Calculated properties

1. Ba₄SnC₃ (space group C2/m, #12): r²SCAN net spin moment 0.00 μ_B/atom